Calculated properties

- In3GaSb4 in P-43m: DFT (PBE) bulk modulus 38 GPa